Computed values

Calculations on the elementary step AlHCl* + * → AlH* + Cl* on Ru(0001) with optB88-vdW//rev-vdW-DF2 (remark: the same calculation in rev-vdW-DF2 missed its lab check) yield a reaction barrier measured from the adsorbed reactant of 0.68 eV.
Calculations on the elementary step PF2O* + * → PF2* + O* on Mo(110) with r2SCAN+rVV10//rev-vdW-DF2 (remark: the same calculation in rev-vdW-DF2 missed its lab check) yield a reaction barrier measured from the adsorbed reactant of 0.61 eV.
Calculations on the elementary step CH3CH2CH* + * → CH3CH2C* + H* on Ni(111) with RPBE//rev-vdW-DF2 (remark: the saddle is mainly another motion than the bond's breaking) yield a reaction barrier measured from the adsorbed reactant of 0.16 eV.
With r2SCAN+rVV10//rev-vdW-DF2, we obtain for the reaction H2* → 2 H* on Rh(111) precovered with 2.5 acac per nm² (1.57 nm² cell, acac: acetylacetonate) (remark: the same calculation in rev-vdW-DF2 missed its lab check on clean surfaces' barriers; the slab's lower magnetic state isn't used) a reaction barrier measured from the adsorbed reactant of 0.05 eV, a reverse barrier referenced to the products adsorbed separately of 0.26 eV and an energy of the activated complex relative to the reactant in the gas phase of -0.47 eV.
Calculations on CHNH2* → CNH2* + H* on N/Ti-terminated TiN(100) with r2SCAN+rVV10//rev-vdW-DF2 (remark: the same calculation in rev-vdW-DF2 missed its lab check) yield a reaction barrier measured from the adsorbed reactant of 1.35 eV.
With optB88-vdW//rev-vdW-DF2, we obtain for W(CO)6* → W(CO)5* + CO* on W(110) (remark: the same calculation in rev-vdW-DF2 missed its lab check; the path may rise further; only an estimate, as no saddle converged) a reaction barrier measured from the adsorbed reactant of 0.39 eV and an energy of the activated complex relative to the reactant in the gas phase of -0.11 eV.
With rev-vdW-DF2, we obtain for COOH_ad → CO2_ad + H_ad on PtSi (011) (Si-terminated, axes b < a < c) (remark: this method missed its lab check) a reaction barrier measured from the adsorbed reactant of 0.68 eV.
With rev-vdW-DF2, we obtain for the reaction CH3CH(CH3)N* → CH3C(CH3)N* + H* on Cu(111) (remark: this method missed its lab check) a reaction barrier measured from the adsorbed reactant of 0.96 eV.
With r2SCAN+rVV10//rev-vdW-DF2, we obtain for IrH(CO)3* → IrH(CO)2* + CO* on Ir(111) (remark: the same calculation in rev-vdW-DF2 missed its lab check) a reaction barrier measured from the adsorbed reactant of 0.03 eV.
Calculations on I atom transfer from adsorbed AlClI to the Al-terminated θ-CuAl2(001) surface, leaving AlCl* with rev-vdW-DF2 (remark: this method missed its lab check; the saddle has no imaginary mode on a rigid slab) yield a reaction barrier measured from the adsorbed reactant of 0.32 eV.
Calculations on the reaction CH2NH2* → CHNH2* + H* on Si-terminated tetragonal MoSi2(112) with rev-vdW-DF2 (remark: this method missed its lab check) yield a reaction barrier measured from the adsorbed reactant of 1.43 eV.
Calculations on CO2(a) → CO(a) + O(a) on the Al-terminated (100) face of RuAl with RPBE//rev-vdW-DF2 yield a reaction barrier measured from the adsorbed reactant of 0.79 eV and an energy of the activated complex relative to the reactant in the gas phase of -0.11 eV.
With RPBE//rev-vdW-DF2, we obtain for CH2NH2* → CHNH2* + H* on Al/Co-terminated CoAl(110) a reaction barrier measured from the adsorbed reactant of 0.24 eV.
With r2SCAN+rVV10//rev-vdW-DF2, we obtain for CH3CCH* → CH3CC* + H* on Al/Sc-terminated Al3Sc(111) (remark: the same calculation in rev-vdW-DF2 missed its lab check) a reaction barrier measured from the adsorbed reactant of 1.46 eV and an energy of the activated complex relative to the reactant in the gas phase of -0.91 eV.
Calculations on *CH2NH → *CH2 + *NH on the Si-terminated (110) facet of Mo5Si3 with optB88-vdW//rev-vdW-DF2 (remark: the same calculation in rev-vdW-DF2 missed its lab check; a much lower path may exist) yield a reaction barrier measured from the adsorbed reactant of 1.70 eV and an energy of the activated complex relative to the reactant in the gas phase of -0.53 eV.
With optB88-vdW//rev-vdW-DF2, we obtain for the decomposition of adsorbed cyclo[CH2CH2CHCHCH] to adsorbed cyclopentadiene and an adsorbed hydrogen atom on the Al/Rh-terminated (110) face of RhAl (remark: the same calculation in rev-vdW-DF2 missed its lab check) a reaction barrier measured from the adsorbed reactant of 0.72 eV.